Computed values

formula & system & method & remark & zinc-67 quadrupolar coupling C_Q [MHz] \\
\hline
a-InGaZnO$_4$ obtained at a quenching rate of 270 K ps⁻¹ & Zn atom (bonded to 4 O at 1.93 to 2.10 Å), non-defective cell, melt-quench realization 4 & HSE06 on r2SCAN geometries & such values missed their lab check; a learned potential made the glass & 26.2 \\
amorphous InGaZnO_x (In/Ga/Zn molar ratio 1/1/4) & Zn atom (bonded to 5 O; to 4 O without the defect; 2.65 Å from the defect) at interstitial H (charge -1; as a hydroxyl; nearest metals In at 2.5 Å, Zn at 2.7 Å, Zn at 2.7 Å, Zn at 2.7 Å and Zn at 2.7 Å) & HSE06 on r2SCAN geometries & such values missed their lab check; a learned potential made the glass; metals trap two of the electrons, and in HSE06 such forms are almost never as stable as charge +1; includes a lasting rearrangement of the glass; the sign means little, as η is near 1 & 17.8 \\
amorphous In-Ga-Zn oxide (In:Ga:Zn = 2:1:2) & Zn atom (bonded to 5 O; to 4 O without the defect; 2.52 Å from the defect) at interstitial H (charge -1; as a hydroxyl; nearest metals Zn at 2.5 Å, In at 2.7 Å, Ga at 2.7 Å, Ga at 2.9 Å and Ga at 3.0 Å) & HSE06 on r2SCAN geometries & such values missed their lab check; a learned potential made the glass; it may ionize in a larger cell; metals trap two of the electrons, and in HSE06 such forms are almost never as stable as charge +1; includes a lasting rearrangement of the glass & -17.2 \\
amorphous InGaZnO_x (In/Ga/Zn molar ratio 1/3/2) & Zn atom (bonded to 5 O; 3.95 Å from the defect) at an O vacancy (charge 0; the missing O was bonded to 2 In, 1 Ga and 1 Zn; nearest metals In at 1.4 Å, Ga at 1.6 Å, In at 2.5 Å, Zn at 2.6 Å and Ga at 3.7 Å) & LAK on r2SCAN geometries & such values missed their lab check; a learned potential made the glass; the sign means little, as η is near 1 & -8.3 \\